{"compound": "BaCu2GeS4", "space_group": "P3121", "method": "HSE06", "E_form [eV/atom]": -0.98}
{"compound": "BiBrO3Ti", "space_group": "C2/m", "method": "HSE06", "theoretical minimum vertical gap between the valence and conduction bands [eV]": 3.64, "D_calc [g/cm^3]": 5.91, "decomposition energy (negative if stable) [meV per atom]": 27}
{"compound": "HfSeTe", "space_group": "P21/m", "system": "neutral Se vacancy (V_Se)", "method": "r2SCAN+rVV10", "M_tot(with vacancy) − M_tot(pristine) [μ_B]": 0.00}
{"compound": "CuGeLa3Se7", "space_group": "P63", "method": "HSEsol", "theoretical minimum vertical gap between the valence and conduction bands [eV]": 2.21, "theoretical band gap including spin-orbit coupling [eV]": 2.00, "D_calc [g/cm^3]": 6.13, "decomposition energy (negative if stable) [meV per atom]": -48, "experimental value": "band gap 2.0 eV (hexagonal, approximate value)"}
{"compound": "BHf3N2", "space_group": "Immm", "method": "PBEsol", "magnetic moment per atom [μB/atom]": 0.00}
{"compound": "CdGaSbTe", "space_group": "R3m", "method": "r2SCAN", "shear modulus [GPa]": 23, "tensile modulus [GPa]": 58}
{"compound": "Ca4Bi2O9", "space_group": "P-3c1", "method": "a fit to the RPA's screening (on r2SCAN's bands)", "screening wavenumber [Å⁻¹]": 1.36}
{"compound": "BiGeTe3", "space_group": "P-31m", "system": "neutral Te vacancy (V_Te), μ_Te at the Te-rich limit", "method": "r2SCAN+rVV10", "E_f [eV]": 1.25}
{"compound": "Al8Ca8O19", "space_group": "Cm", "system": "(001) surface plane", "method": "r2SCAN", "remark": "perhaps lowered by a distortion", "surface energy σ [J/m2]": 1.47}
{"compound": "Ga11Se30Ti", "space_group": "P1", "method": "r2SCAN+rVV10", "maximum local magnetic moment [μ_B]": 0.77, "magnetisation μ_0M [T]": 0.00, "energetic preference for ferromagnetism over the lowest-lying alternative ordering [meV per magnetic atom]": -1}
{"compound": "IrS4", "space_group": "P21/m", "system": "neutral S vacancy (V_S)", "method": "r2SCAN+rVV10", "M_tot(with vacancy) − M_tot(pristine) [μ_B]": 0.00}
{"compound": "Sc5Se4", "space_group": "I4/m", "method": "r2SCAN+rVV10", "equilibrium crystal shape (ECS) elongation": 1.45, "equilibrium crystal shape (ECS) flatness": 1, "percentage of total facet area from the dominant form in the equilibrium morphology [%]": 57, "⟨γ⟩_Wulff [J/m2]": 0.76, "5 nm particle formation energy [eV/atom]": -1.371, "sphericity of the Wulff shape": 0.88}
{"compound": "SiVZr", "space_group": "P4/nmm", "system": "H interstitial (H_i)", "method": "r2SCAN", "interstitial hydrogen binding energy [eV]": 0.50, "partial atomic volume of a single added H atom [Å3]": 0.9, "net cell magnetic moment change ΔM for one added H atom [μ_B]": 0.00}
{"compound": "cubic antiperovskite Mg3NSb", "system": "anion: N", "method": "HSE06", "reaction energy for hydrolysis to NH3 [eV per H₂O]": -2.15}
{"compound": "ScCu6Si2", "space_group": "P4/mmm", "method": "r2SCAN", "shear modulus [GPa]": 47, "tensile modulus [GPa]": 127}
{"compound": "Ti5Sn3", "space_group": "P63/mcm", "system": "(11-22) surface", "method": "r2SCAN", "surface energy σ [J/m2]": 1.57}